Relaxed structures from a DFT study of interstitial H near the interface of amorphous Al2O3 on ZnO(11-20)

They can include metastable forms and reference structures, such as a clean host or a free molecule. Learned potentials proposed many of the starting structures, and made any amorphous part.

A periodic cell (Al50HO139Zn64, net moment 1 μB), relaxed in r2SCAN:
254
Lattice="11.2082 0 0 0 10.4233 0 0 0 24.4161" pbc="T T T"
Zn 7.531 2.721 0.259
O 3.937 7.18 0.506
O 9.681 1.758 0.584
Zn 3.827 5.181 0.624
O 7.564 10.077 0.582
Zn 9.556 10.225 0.6
O 7.547 4.647 0.666
O 3.786 2.096 0.84
Zn 1.87 2.643 0.802
O 1.866 4.639 0.753
O 9.467 7.305 0.839
Zn 1.989 7.93 0.784
Zn 7.631 7.966 0.828
O 1.99 9.835 0.781
Zn 3.735 0.09 0.94
Zn 9.302 5.277 0.955
O 6.734 2.105 2.165
Zn 6.644 5.218 2.244
Zn 6.733 0.148 2.301
Zn 10.35 2.534 2.262
O 4.735 4.66 2.279
O 6.682 7.216 2.348
Zn 4.826 7.818 2.26
O 4.882 9.809 2.323
O 10.386 9.785 2.339
Zn 1.037 10.411 2.348
O 1.041 1.976 2.384
Zn 4.888 2.696 2.396
O 10.409 4.532 2.365
O 1.125 7.192 2.429
Zn 10.48 7.83 2.44
Zn 1.036 5.24 2.477
Zn 7.618 2.628 3.846
O 3.911 1.966 3.934
O 9.476 1.965 3.925
O 7.587 4.6 3.906
O 3.912 7.207 3.9
O 7.616 9.793 3.883
Zn 2.033 2.57 3.984
O 2.03 4.55 3.999
Zn 3.88 5.23 3.956
Zn 9.463 5.17 4.002
O 9.488 7.15 3.995
Zn 2.048 7.838 4.031
Zn 7.622 7.807 3.967
O 2.033 9.808 3.97
Zn 3.91 10.405 3.955
Zn 9.482 10.411 3.966
O 6.716 1.949 5.493
Zn 10.434 2.554 5.543
Zn 6.697 5.181 5.548
Zn 4.84 7.784 5.55
Zn 6.716 10.391 5.532
O 1.097 1.941 5.598
Zn 4.848 2.577 5.556
O 10.436 4.533 5.59
O 4.826 4.557 5.552
Zn 1.094 5.167 5.621
O 1.103 7.147 5.62
O 6.703 7.157 5.588
Zn 10.438 7.772 5.6
O 4.849 9.759 5.551
O 10.431 9.752 5.573
Zn 1.089 10.386 5.591
Zn 7.66 2.535 7.111
O 7.652 9.727 7.142
O 3.917 1.923 7.166
O 9.526 1.905 7.182
Zn 2.047 2.545 7.209
O 2.044 4.524 7.227
O 7.647 4.514 7.156
Zn 9.518 5.135 7.221
Zn 3.909 5.157 7.183
O 3.915 7.134 7.178
O 9.512 7.114 7.218
Zn 2.045 7.757 7.234
Zn 7.646 7.751 7.202
O 2.039 9.735 7.196
Zn 9.518 10.348 7.217
Zn 3.907 10.366 7.159
O 6.745 1.893 8.758
Zn 4.881 2.54 8.754
Zn 10.474 2.5 8.785
O 4.855 4.521 8.816
Zn 1.104 5.116 8.841
Zn 6.731 5.121 8.764
Zn 4.86 7.744 8.785
Zn 10.471 7.733 8.803
O 4.86 9.718 8.765
O 10.453 9.707 8.85
Zn 6.729 10.333 8.761
Zn 1.102 10.357 8.802
O 1.143 1.914 8.861
O 10.447 4.48 8.851
O 1.127 7.097 8.874
O 6.729 7.097 8.86
Zn 7.734 2.46 10.319
Zn 3.89 10.356 10.337
O 9.591 1.816 10.439
O 3.975 1.917 10.384
O 7.681 4.449 10.393
Zn 3.885 5.135 10.394
O 3.943 7.111 10.429
O 9.555 7.062 10.433
Zn 2.076 7.747 10.448
Zn 7.697 7.722 10.429
O 2.031 9.709 10.405
O 7.698 9.683 10.352
Zn 2.104 2.507 10.468
O 2.025 4.503 10.484
Zn 9.553 5.081 10.484
Zn 9.583 10.241 10.536
Zn 6.694 5.139 11.887
O 4.919 9.75 11.918
O 6.785 1.846 12.02
Zn 10.64 2.359 11.981
Zn 4.858 2.49 12.033
Zn 4.848 7.76 12.049
Zn 6.809 10.208 12.027
O 10.493 4.337 12.128
O 4.847 4.508 12.08
Zn 10.464 7.61 12.07
Zn 1.186 10.24 12.127
O 1.303 1.793 12.172
Zn 1.188 5.089 12.168
O 6.704 7.073 12.235
O 10.507 9.591 12.233
O 1.211 7.144 12.251
O 9.194 6.469 13.209
O 8.054 9.251 13.188
O 2.655 9.423 13.205
O 3.736 1.627 13.389
O 9.278 1.61 13.412
Al 7.69 2.389 13.432
O 2.438 4.192 13.432
O 7.701 4.194 13.362
O 3.75 6.788 13.421
Al 4.145 10.335 13.495
Al 3.992 5.028 13.597
Al 7.832 7.548 13.568
Al 2.288 7.771 13.582
Al 9.881 4.913 13.724
Al 2.169 2.396 13.779
Al 9.576 9.907 13.916
H 7.476 4.53 14.254
O 0.551 2.907 14.389
O 0.253 5.609 14.397
O 5.503 9.966 14.477
O 11.062 0.276 14.611
O 6.754 1.98 14.841
Al 10.376 1.96 14.831
O 4.908 4.229 14.871
O 9.92 8.32 14.856
O 9.496 3.799 15.075
O 1.378 8.165 15.113
Al 11.176 7.124 15.23
Al 1.311 4.364 15.319
O 7.484 7.29 15.314
Al 6.764 0.24 15.393
O 8.534 10.393 15.5
O 2.394 0.434 15.687
O 2.74 5.569 15.741
Al 0.977 9.898 15.713
O 2.515 3.009 15.792
Al 6.121 3.183 15.99
O 6.891 4.833 16.207
Al 3.776 4.172 16.286
O 4.959 7.727 16.334
Al 8.928 7.761 16.281
Al 6.256 6.501 16.43
O 10.089 1.851 16.583
O 10.283 6.653 16.667
Al 9.978 3.607 16.782
Al 3.145 1.523 16.863
O 0.367 4.389 16.883
O 4.636 2.694 16.959
Al 3.434 6.768 16.995
O 6.32 0.088 17.081
Al 9.431 0.192 17.077
O 11.08 9.757 17.211
O 7.259 2.75 17.366
O 4.594 5.401 17.459
Al 5.013 9.138 17.627
O 1.712 6.85 17.736
O 8.674 8.799 17.657
O 3.898 0.063 17.829
Al 7.429 4.574 17.909
Al 0.175 5.929 18.014
O 7.206 6.574 17.972
O 9.192 4.443 18.15
Al 7.023 1.263 18.248
O 2.146 1.631 18.436
O 3.874 7.898 18.427
O 8.677 0.742 18.617
O 2.787 4.195 18.849
Al 7.571 8.086 18.865
Al 11.095 9.051 18.87
Al 4.514 4.525 19.046
Al 1.324 3.083 19.109
O 10.671 7.328 19.139
O 6.13 9.109 19.141
Al 2.823 0.168 19.202
O 6.266 4.19 19.233
Al 2.35 7.683 19.164
O 1.623 9.274 19.306
O 10.866 2.405 19.366
O 0.387 4.767 19.416
Al 9.962 3.963 19.756
O 6.279 1.487 19.922
Al 9.684 1.277 20.091
O 10.377 9.964 20.199
O 8.635 2.787 20.298
Al 6.966 3.151 20.533
O 2.172 6.664 20.497
O 8.135 7.735 20.484
Al 5.722 10.265 20.453
O 3.916 10.322 20.649
Al 2.329 4.835 20.686
Al 9.782 6.976 20.669
O 4.191 4.759 20.785
O 1.786 3.066 20.869
O 9.469 5.24 20.914
O 6.872 4.403 21.808
O 11.033 7.654 21.772
O 6.649 9.665 21.83
O 1.383 0.19 22.018
O 10.142 1.197 21.968
Al 10.88 9.95 21.965
Al 5.282 5.102 22.116
O 5.453 6.862 22.138
Al 7.098 7.801 22.117
Al 1.653 1.996 22.208
Al 1.598 7.115 22.161
Al 3.137 10.133 22.344
O 1.827 5.291 22.373
Al 8.65 4.957 22.529
O 2.929 8.295 22.528
O 3.305 1.597 22.714
O 8.492 6.818 22.765
O 8.776 3.302 23.094
Al 10.119 2.285 23.372
Al 4.576 7.942 23.409
O 10.168 9.245 23.444
O 0.674 2.799 23.491
O 4.617 4.187 23.5
O 6.129 1.592 23.608
O 10.293 5.332 23.599
Al 10.226 7.385 23.564
O 4.519 9.827 23.565
Al 6.364 10.182 23.603
Al 4.559 2.41 23.671
Al 0.836 5.089 23.78
O 6.392 8.263 23.803
O 0.871 7.002 23.92

A periodic cell (Al50HO139Zn64, charge -1), relaxed in r2SCAN:
254
Lattice="11.2082 0 0 0 10.4233 0 0 0 24.4161" pbc="T T T"
Zn 7.502 2.733 0.259
O 3.932 7.187 0.527
O 9.685 1.749 0.603
Zn 3.817 5.188 0.625
O 7.557 10.081 0.583
Zn 9.55 10.221 0.596
O 7.528 4.648 0.699
Zn 1.86 2.645 0.799
O 1.86 4.645 0.764
Zn 1.981 7.942 0.773
Zn 7.63 7.957 0.814
O 1.987 9.844 0.809
Zn 3.733 0.1 0.943
O 3.777 2.107 0.858
Zn 9.29 5.272 0.947
O 9.463 7.304 0.852
O 6.725 2.115 2.175
Zn 6.732 0.158 2.295
Zn 10.348 2.55 2.26
O 4.723 4.678 2.288
Zn 6.627 5.244 2.258
Zn 4.822 7.841 2.257
O 4.878 9.829 2.337
O 10.381 9.796 2.346
Zn 1.028 0.006 2.36
O 1.04 1.993 2.396
Zn 4.885 2.714 2.401
O 10.403 4.547 2.37
O 1.124 7.212 2.438
O 6.677 7.239 2.355
Zn 10.479 7.842 2.438
Zn 1.027 5.261 2.473
Zn 7.619 2.652 3.842
O 3.914 1.996 3.948
O 9.477 1.988 3.925
O 7.583 4.623 3.905
O 3.91 7.236 3.902
O 7.616 9.818 3.883
Zn 3.909 0.013 3.963
Zn 9.481 0.011 3.968
Zn 2.038 2.601 3.982
O 2.022 4.58 3.999
Zn 9.455 5.195 4
Zn 3.868 5.261 3.956
O 9.488 7.175 4
Zn 7.625 7.835 3.967
Zn 2.048 7.868 4.033
O 2.035 9.836 3.978
O 6.721 1.975 5.479
Zn 10.443 2.585 5.538
O 4.822 4.588 5.536
Zn 6.692 5.213 5.546
Zn 4.845 7.821 5.549
Zn 6.72 10.42 5.538
O 1.106 1.972 5.59
Zn 4.861 2.61 5.571
O 10.432 4.562 5.579
Zn 1.082 5.205 5.62
O 1.104 7.183 5.619
O 6.705 7.189 5.581
Zn 10.438 7.801 5.608
O 4.851 9.794 5.552
O 10.438 9.779 5.564
Zn 1.093 10.419 5.602
Zn 7.678 2.554 7.108
O 7.647 4.53 7.117
O 7.665 9.745 7.118
O 9.544 1.922 7.158
O 3.936 1.958 7.173
Zn 2.073 2.59 7.195
O 2.038 4.565 7.205
Zn 3.902 5.194 7.174
Zn 9.51 5.153 7.23
O 9.514 7.133 7.207
O 3.919 7.171 7.159
Zn 2.049 7.79 7.246
Zn 7.649 7.773 7.215
O 2.054 9.766 7.184
Zn 3.918 10.404 7.177
Zn 9.528 10.366 7.227
O 6.762 1.885 8.709
O 1.191 1.935 8.819
Zn 4.91 2.547 8.796
Zn 10.516 2.514 8.772
O 4.838 4.524 8.759
O 10.457 4.488 8.812
Zn 6.713 5.116 8.751
O 6.718 7.091 8.818
Zn 10.464 7.736 8.823
Zn 4.874 7.792 8.78
O 10.482 9.709 8.816
O 4.877 9.766 8.759
Zn 6.766 10.331 8.787
Zn 1.119 10.381 8.815
Zn 1.099 5.146 8.851
O 1.133 7.129 8.86
Zn 7.763 2.458 10.306
O 7.673 4.44 10.292
O 7.747 9.536 10.266
O 9.633 1.784 10.357
O 4.045 1.948 10.447
Zn 2.156 2.552 10.432
O 2.041 4.532 10.442
Zn 3.889 5.188 10.355
O 9.587 7.008 10.413
O 3.932 7.174 10.371
O 2.068 9.739 10.383
Zn 3.938 10.369 10.391
Zn 9.549 5.014 10.512
Zn 7.7 7.585 10.458
Zn 2.075 7.776 10.464
Zn 9.568 10.222 10.526
O 7.022 1.535 11.849
O 4.932 9.644 11.917
O 1.253 1.797 12.037
Zn 10.547 2.336 11.986
O 4.831 4.814 11.989
Zn 6.779 4.943 12.037
Zn 4.888 7.625 12.047
Zn 6.849 10.049 11.988
Zn 4.984 2.482 12.106
O 10.612 4.32 12.05
Zn 10.47 7.591 12.078
Zn 1.196 10.237 12.122
Zn 1.206 5.101 12.204
O 6.768 7.002 12.223
O 1.234 7.155 12.232
O 10.537 9.582 12.173
O 8.17 4.034 13.005
H 5.988 3.195 13.101
O 9.263 6.458 13.194
O 8.112 9.191 13.164
O 2.634 9.427 13.208
O 3.666 1.55 13.325
Al 7.642 2.387 13.303
O 2.514 4.15 13.344
O 9.301 1.503 13.431
Al 2.138 2.402 13.539
O 3.752 6.826 13.469
Al 4.16 10.289 13.479
Al 9.728 4.777 13.622
Al 4.023 5.057 13.573
Al 7.886 7.498 13.562
Al 2.286 7.775 13.595
Al 9.609 9.937 13.878
O 0.638 2.831 14.379
O 0.256 5.508 14.361
O 5.525 9.977 14.467
O 11.113 0.257 14.609
Al 10.399 1.956 14.832
O 9.992 8.317 14.782
O 6.892 1.95 14.862
O 4.905 4.265 14.876
O 9.572 3.717 15.083
O 1.378 8.108 15.116
Al 11.169 7.037 15.152
O 7.55 7.326 15.326
Al 6.806 0.229 15.38
Al 1.291 4.302 15.372
O 8.562 10.265 15.536
O 2.726 5.549 15.721
Al 0.993 9.85 15.725
O 2.44 0.319 15.837
Al 6.182 3.208 15.918
O 2.477 3.026 15.989
O 6.875 4.857 16.25
Al 9.005 7.887 16.233
Al 3.795 4.159 16.283
O 4.991 7.705 16.345
Al 6.333 6.537 16.415
O 10.099 1.812 16.598
O 10.298 6.688 16.643
Al 9.93 3.572 16.799
Al 3.161 1.53 16.898
O 4.699 2.669 16.909
O 0.319 4.369 16.921
Al 3.428 6.744 16.974
O 6.352 0.057 17.073
Al 9.437 0.189 17.097
O 11.068 9.731 17.219
O 7.29 2.765 17.372
O 4.519 5.372 17.507
Al 5.022 9.138 17.623
O 1.709 6.808 17.748
O 8.704 8.774 17.714
O 3.987 0.111 17.93
Al 7.397 4.585 17.928
Al 0.152 5.917 17.992
O 7.162 6.56 18.031
Al 7.003 1.272 18.222
O 9.171 4.45 18.174
O 3.841 7.926 18.392
O 2.144 1.605 18.495
O 8.657 0.742 18.631
O 2.755 4.168 18.924
Al 7.569 8.066 18.879
Al 11.079 9.041 18.87
Al 1.305 3.061 19.119
Al 4.481 4.509 19.067
O 10.673 7.317 19.146
Al 2.336 7.665 19.149
Al 2.826 0.143 19.22
O 6.128 9.084 19.158
O 6.237 4.173 19.256
O 1.609 9.257 19.326
O 10.841 2.401 19.369
O 0.369 4.774 19.445
Al 9.949 3.965 19.76
O 6.273 1.477 19.924
Al 9.662 1.274 20.087
O 10.368 9.962 20.215
O 8.628 2.786 20.339
Al 5.708 10.256 20.438
Al 6.949 3.134 20.527
O 2.179 6.67 20.51
O 8.137 7.726 20.515
Al 2.29 4.824 20.681
Al 9.787 6.961 20.652
O 3.906 10.303 20.692
O 4.168 4.748 20.816
O 1.723 3.06 20.906
O 9.449 5.238 20.933
O 6.857 4.383 21.826
O 11.013 7.625 21.789
O 6.63 9.663 21.839
O 10.133 1.198 21.991
Al 10.863 9.952 21.971
O 1.367 0.175 22.057
Al 5.269 5.094 22.121
Al 7.09 7.797 22.119
Al 1.626 1.983 22.227
O 5.443 6.856 22.159
Al 1.59 7.109 22.159
O 1.813 5.291 22.384
Al 3.124 10.127 22.358
Al 8.617 4.951 22.524
O 2.915 8.287 22.565
O 3.281 1.595 22.742
O 8.451 6.799 22.814
O 8.764 3.311 23.141
Al 10.108 2.286 23.39
Al 4.567 7.94 23.417
O 10.151 9.233 23.448
O 0.662 2.792 23.524
O 4.615 4.189 23.524
O 6.11 1.592 23.629
O 10.285 5.331 23.613
Al 10.211 7.37 23.561
O 4.506 9.828 23.588
Al 6.35 10.181 23.602
Al 4.541 2.414 23.68
Al 0.828 5.094 23.788
O 6.376 8.268 23.816
O 0.859 7.002 23.936

A periodic cell (Al50HO139Zn64, charge +1), relaxed in r2SCAN:
254
Lattice="11.2082 0 0 0 10.4233 0 0 0 24.4161" pbc="T T T"
Zn 7.56 2.711 0.252
O 3.939 7.179 0.513
O 9.667 1.766 0.573
Zn 3.829 5.178 0.626
O 7.562 10.073 0.605
Zn 9.553 10.231 0.599
O 7.551 4.621 0.692
O 3.781 2.106 0.83
Zn 1.855 2.637 0.758
O 1.859 4.65 0.758
Zn 2.003 7.952 0.801
O 1.996 9.851 0.793
Zn 3.744 0.1 0.934
O 9.46 7.318 0.855
Zn 7.625 7.969 0.852
Zn 9.29 5.289 0.965
O 6.716 2.106 2.182
Zn 10.336 2.548 2.25
Zn 6.632 5.215 2.248
Zn 1.028 0.012 2.342
Zn 6.719 0.154 2.312
O 4.721 4.667 2.291
Zn 4.817 7.825 2.266
O 4.87 9.814 2.336
O 10.38 9.8 2.346
O 1.031 2 2.364
Zn 4.874 2.7 2.392
O 10.4 4.546 2.377
O 1.118 7.199 2.432
O 6.668 7.213 2.364
Zn 10.477 7.846 2.448
Zn 1.027 5.246 2.487
O 3.891 1.983 3.935
O 9.458 1.982 3.914
Zn 7.598 2.641 3.851
O 7.568 4.613 3.919
O 3.895 7.223 3.908
O 7.599 9.805 3.901
Zn 9.463 0.006 3.961
Zn 2.015 2.589 3.963
O 2.014 4.569 4.016
Zn 3.862 5.247 3.961
Zn 9.441 5.187 4.001
O 9.472 7.167 3.997
Zn 7.606 7.821 3.976
Zn 2.033 7.856 4.032
O 2.015 9.825 3.97
Zn 3.891 10.422 3.956
O 6.69 1.97 5.498
Zn 10.407 2.578 5.531
Zn 6.667 5.204 5.546
Zn 6.69 10.413 5.54
O 1.069 1.964 5.573
Zn 4.825 2.601 5.556
O 4.795 4.581 5.567
O 10.41 4.556 5.593
Zn 1.064 5.191 5.628
O 1.079 7.17 5.617
O 6.678 7.18 5.595
Zn 4.817 7.81 5.555
Zn 10.415 7.795 5.601
O 4.823 9.784 5.56
O 10.406 9.774 5.573
Zn 1.063 10.41 5.58
Zn 7.625 2.56 7.122
O 7.608 4.539 7.15
O 9.489 1.927 7.16
O 3.887 1.954 7.163
Zn 2.019 2.578 7.175
O 2.006 4.554 7.238
Zn 3.87 5.186 7.196
Zn 9.478 5.157 7.219
O 9.48 7.136 7.208
O 3.887 7.163 7.179
Zn 2.018 7.785 7.229
Zn 7.617 7.778 7.212
O 2.012 9.761 7.18
O 7.62 9.753 7.153
Zn 3.878 10.396 7.168
Zn 9.485 10.372 7.21
Zn 6.666 5.156 8.747
O 1.099 1.938 8.806
O 6.705 1.913 8.756
Zn 10.427 2.523 8.77
Zn 4.85 2.572 8.757
O 10.417 4.5 8.833
O 4.792 4.551 8.829
Zn 4.825 7.78 8.792
Zn 10.434 7.75 8.8
O 10.421 9.725 8.833
O 4.822 9.753 8.771
Zn 1.07 10.381 8.786
Zn 6.695 10.354 8.78
Zn 1.072 5.141 8.866
O 1.092 7.122 8.855
O 6.691 7.132 8.854
Zn 7.663 2.491 10.348
O 7.622 4.474 10.323
O 9.517 1.819 10.387
O 3.951 1.954 10.388
Zn 2.088 2.572 10.366
O 3.921 7.137 10.425
O 9.51 7.065 10.404
Zn 2.057 7.759 10.427
O 2.021 9.722 10.359
O 7.643 9.685 10.366
Zn 3.878 10.387 10.373
O 1.973 4.552 10.525
Zn 9.497 5.077 10.47
Zn 3.856 5.158 10.457
Zn 7.648 7.722 10.455
Zn 9.52 10.248 10.514
Zn 10.546 2.358 11.941
Zn 6.713 5.094 11.928
O 4.889 9.74 11.941
O 1.23 1.793 12.002
O 6.749 1.849 12.047
Zn 4.849 2.564 12.044
Zn 10.427 7.614 12.041
O 10.444 4.323 12.084
O 4.795 4.578 12.121
Zn 4.846 7.747 12.053
Zn 1.138 10.224 12.063
Zn 6.775 10.227 12.072
Zn 1.089 5.114 12.247
O 6.699 7.066 12.242
O 1.179 7.178 12.206
O 10.473 9.599 12.176
O 7.861 4.173 13.212
O 9.211 6.5 13.189
O 8.038 9.256 13.197
O 2.603 9.466 13.169
O 3.684 1.63 13.331
O 9.283 1.556 13.398
Al 7.72 2.445 13.431
O 3.709 6.834 13.425
Al 2.099 2.369 13.496
O 2.436 4.15 13.455
Al 2.251 7.812 13.528
Al 4.11 10.346 13.523
Al 9.582 4.813 13.628
Al 7.836 7.548 13.576
Al 3.902 5.095 13.761
Al 9.583 9.92 13.886
H 6.08 4.452 14.172
O 0.612 2.795 14.343
O 0.278 5.517 14.318
O 5.5 10.034 14.485
O 11.097 0.248 14.578
O 5.242 4.253 14.627
Al 10.393 1.93 14.822
O 9.963 8.322 14.795
O 6.831 2.006 14.877
O 9.55 3.714 15.058
Al 11.164 7.041 15.104
O 1.377 8.096 15.073
Al 1.328 4.252 15.245
O 7.563 7.292 15.341
Al 6.808 0.264 15.384
O 8.579 10.371 15.508
O 2.478 0.29 15.692
O 3.008 5.444 15.657
Al 1.002 9.84 15.672
O 2.426 2.978 16.017
Al 6.184 3.187 16.055
O 6.903 4.832 16.315
O 5.075 7.724 16.329
Al 9.022 7.818 16.256
Al 6.379 6.515 16.479
O 10.155 1.834 16.593
O 10.35 6.67 16.62
Al 3.159 1.448 16.827
Al 10.014 3.595 16.765
Al 3.519 4.094 16.832
O 0.394 4.408 16.839
O 4.668 2.684 16.855
Al 3.572 6.784 16.943
O 6.399 0.081 17.082
Al 9.484 0.192 17.078
O 11.119 9.733 17.181
O 7.305 2.752 17.44
O 4.645 5.437 17.565
Al 5.1 9.157 17.618
O 1.843 6.745 17.681
O 8.75 8.793 17.677
O 3.999 0.085 17.841
Al 0.242 5.917 17.947
Al 7.491 4.578 17.98
O 7.27 6.57 18.046
O 9.28 4.45 18.164
Al 7.079 1.244 18.274
O 2.158 1.526 18.441
O 3.923 7.938 18.387
O 8.735 0.737 18.627
O 2.954 4.022 18.614
Al 11.143 9.039 18.838
Al 7.641 8.098 18.884
Al 1.409 2.998 19.088
Al 4.599 4.591 19.138
O 10.762 7.294 19.109
Al 2.404 7.644 19.108
O 6.197 9.114 19.149
Al 2.888 0.099 19.186
O 6.316 4.194 19.306
O 1.671 9.224 19.262
O 10.936 2.404 19.393
O 0.561 4.747 19.41
Al 10.051 3.959 19.761
O 6.344 1.473 19.957
Al 9.735 1.267 20.09
O 10.435 9.95 20.174
O 8.702 2.803 20.299
O 2.188 6.683 20.486
O 8.208 7.746 20.502
Al 5.767 10.254 20.464
Al 7.031 3.124 20.575
Al 9.851 6.988 20.637
Al 2.218 4.873 20.724
O 3.962 10.287 20.651
O 1.889 3.072 20.837
O 4.112 4.799 20.799
O 9.57 5.25 20.918
O 6.881 4.396 21.831
O 11.059 7.706 21.762
O 6.682 9.652 21.849
Al 10.906 9.918 21.948
O 1.416 0.175 21.99
O 10.15 1.164 21.954
Al 5.279 5.1 22.113
O 5.474 6.858 22.134
Al 7.127 7.796 22.127
Al 1.698 1.978 22.175
Al 1.607 7.162 22.153
Al 3.172 10.126 22.333
O 1.763 5.329 22.381
Al 8.695 4.966 22.521
O 2.956 8.293 22.536
O 3.344 1.583 22.695
O 8.505 6.808 22.782
O 8.819 3.311 23.076
Al 10.142 2.262 23.352
Al 4.597 7.937 23.416
O 10.167 9.255 23.447
O 0.702 2.726 23.463
O 4.608 4.187 23.494
O 6.15 1.592 23.617
O 10.3 5.354 23.63
Al 10.211 7.409 23.578
O 4.539 9.824 23.577
Al 6.379 10.176 23.614
Al 4.576 2.408 23.668
Al 0.834 5.185 23.827
O 6.405 8.25 23.815
O 0.868 7.057 23.929
